BaErReN4 in No. 11 / HSE06 (remark: 4f levels left out) / calculated direct band gap 3.23 eV / calculated electronic band gap E_g with SOC included 3.14 eV / calculated spin-orbit-corrected direct band-gap energy 3.21 eV
LaAcCr2O8 in No. 119 / r2SCAN+U / volume per atom 15.6 Å^3/atom
BaBi2F11 in No. 72 / r²SCAN / N_5d(E_F) of Ba in states/(eV·Ba atom) 0.074 / N_6s(E_F) of Bi in states/(eV·Bi atom) 0.57 / N_6p(E_F) of Bi in states/(eV·Bi atom) 0.046 / N_2p(E_F) of F in states/(eV·F atom) 0.18
CaMg4Zn in Pmma / r²SCAN / N_3d(E_F) of Ca in states/(eV·Ca atom) 0.66 / N_3d(E_F) of Zn in states/(eV·Zn atom) 0.004
AgIn3Te4 in No. 115 / r2SCAN+rVV10 / valence-band hole effective mass within the ab plane 0.67 m0 / m_h* along c 0.28 m0
LiNiGeO4 in No. 74 / r2SCAN+U shifted to the HSE06 gap / calculated excess of the optical onset over the energy gap 0.40 eV / direct absorption onset at α = 10 μm⁻¹ 2.46 eV / direct-transition absorption coefficient α(589 nm) 0.00 per μm / ideal solar cell efficiency for a 0.5 μm thick absorber with direct absorption only 11.1 %
LaCu3Al2 in Cmcm / r²SCAN / L* 79 / CIELAB red-green coordinate a* -2 / CIELAB b* (+ yellow, − blue) 0.00 / CIE 1976 a,b chroma 2
Ti2Ni9Al in No. 123 / r²SCAN / volume per atom 11.2 Å^3/atom
GaTaO4 in No. 12 / r²SCAN / B/G 3.19 / longitudinal sound velocity 6.19 km s⁻¹ / transverse acoustic velocity 2.91 km s⁻¹ / average sound velocity 3.27 km s⁻¹ / Debye temperature θ_D 420 K / minimum phonon thermal conductivity 1.2 W m-1 K-1
VNi6Ir in No. 38 / r²SCAN / magnetic moment 0.38 μ_B/atom
Sr5YTe6 in C2/m / r2SCAN+rVV10 / density of states at the Fermi level with spin-orbit coupling 0.25 per eV per atom
Zr2Cu2Al in No. 65 / r²SCAN / density of electronic states at ε_F 0.71 per eV per atom